Computed values

ordered InP0.5Sb0.5 (R3m), neutral antisite Sb on the P sublattice, 28-atom cell, from the pure elements by DFT (PBEsol) => defect formation energy 0.07 eV
ordered Ba0.25Sr0.75 (Fm-3m), neutral Ba vacancy, 32-atom cell, Ba-rich by r2SCAN meta-GGA => defect formation energy 0.90 eV